BaSiCS, sheet, on the lattice of PbSiCS; HSE06; calculated lowest direct band-gap energy E_dir: 0.454 eV